DFT results

formula & space group & system & method & remark & result \\
\hline
hexagonal GaN & - & Mn-F pair (Mn(Ga)–Fᵢ), charge 0, spin 3/2, about Cs symmetry, nucleus: N with 3 Ga at 1.93 to 2.05 Å and 1 Mn at 1.97 Å, 1.97 Å from the atom with the most spin, mean of 2 alike & r2SCAN on HSE06 geometries & - & ¹⁴N nuclear quadrupole coupling constant 1.69 MHz; site spin magnetisation (Voronoi-cell integration) -0.074 electrons \\
h-BN & - & B-Si pair (B(N)–Si(B)), at the measured lattice, charge 0, spin 1/2, about Cs symmetry, nucleus: N with 3 B at 1.44 to 1.45 Å, 2.92 Å from the atom with the most spin, mean of 2 alike & r2SCAN on HSE06 geometries & - & ¹⁴N nuclear quadrupole coupling constant -0.05 MHz; site spin magnetisation (Voronoi-cell integration) 0.036 electrons \\
wurtzite AlN & P6₃mc & Al-site Sr, charge +2, spin 3/2, about Cs symmetry, nucleus: N with 4 Al at 1.85 to 1.91 Å, 2.78 Å from the atom with the most spin, mean of 2 alike & r2SCAN on HSE06 geometries & the ground state is unsure; the sign means little, as η is near 1 & ¹⁴N nuclear quadrupole coupling constant 0.12 MHz \\